TaAl [P4/nmm, #129], using the WAl cell parameters by DFT-PBEsol => in-plane ρλ product 6.623 10⁻¹⁶ Ω m², out-of-plane (c-axis) ρλ product 11.22 10⁻¹⁶ Ω m²
ZrNiGe [P63mc] by DFT-PBEsol => in-plane ρλ product 44.05 10⁻¹⁶ Ω m², out-of-plane (c-axis) ρλ product 45.52 10⁻¹⁶ Ω m², νH 0.258, longitudinal wave velocity of the polycrystalline aggregate 5.913 km s⁻¹, transverse sound velocity vt of the polycrystalline aggregate 3.379 km s⁻¹, Debye temperature from elastic constants 448.2 K
Ti₂InN [R3m, #160] by DFT-PBEsol => in-plane ρλ product 15.19 10⁻¹⁶ Ω m², out-of-plane (c-axis) ρλ product 21.14 10⁻¹⁶ Ω m²
ordered Hf₀.₅Ti₀.₅Ga [P4/mmm, #123] by DFT-PBEsol => in-plane ρλ product 8.314 10⁻¹⁶ Ω m², out-of-plane (c-axis) ρλ product 12.10 10⁻¹⁶ Ω m²
Au₂AgGa [P4/mmm, #123] by DFT (r2SCAN) => in-plane ρλ product 8.149 10⁻¹⁶ Ω m², out-of-plane (c-axis) ρλ product 9.675 10⁻¹⁶ Ω m²
MgYAg₂Si₂ [P-3m1, #164] by DFT-PBEsol => in-plane ρλ product 17.56 10⁻¹⁶ Ω m², out-of-plane (c-axis) ρλ product 11.64 10⁻¹⁶ Ω m², νH 0.284, longitudinal wave velocity of the polycrystalline aggregate 5.131 km s⁻¹, transverse sound velocity vt of the polycrystalline aggregate 2.817 km s⁻¹, Debye temperature from elastic constants 355.5 K
CaLaIr [P3m1, #156], using the SrLaIr cell parameters by DFT (r2SCAN) => in-plane ρλ product 42.95 10⁻¹⁶ Ω m², out-of-plane (c-axis) ρλ product 28.44 10⁻¹⁶ Ω m²
Ag₂SbTe [P-6m2, #187] by DFT-PBEsol => in-plane ρλ product 11.64 10⁻¹⁶ Ω m², out-of-plane (c-axis) ρλ product 9.329 10⁻¹⁶ Ω m², νH 0.395, longitudinal wave velocity of the polycrystalline aggregate 3.550 km s⁻¹, transverse sound velocity vt of the polycrystalline aggregate 1.479 km s⁻¹, Debye temperature from elastic constants 173.9 K
LaNiCu₂ [R-3m, #166], using the SrNiCu₂ cell parameters by DFT (r2SCAN) => in-plane ρλ product 11.45 10⁻¹⁶ Ω m², out-of-plane (c-axis) ρλ product 17.02 10⁻¹⁶ Ω m²
CaIrP [P-6m2, #187] by DFT (r2SCAN) => in-plane ρλ product 7.479 10⁻¹⁶ Ω m²
Pt₂IrCu₃ [P4/mmm, #123] by DFT-PBEsol => in-plane ρλ product 5.333 10⁻¹⁶ Ω m², out-of-plane (c-axis) ρλ product 10.00 10⁻¹⁶ Ω m², νH 0.359, longitudinal wave velocity of the polycrystalline aggregate 4.554 km s⁻¹, transverse sound velocity vt of the polycrystalline aggregate 2.138 km s⁻¹, Debye temperature from elastic constants 303.7 K
MgTaN₂ [P4/mmm, #123] by DFT-PBEsol => in-plane ρλ product 10.49 10⁻¹⁶ Ω m², out-of-plane (c-axis) ρλ product 11.42 10⁻¹⁶ Ω m²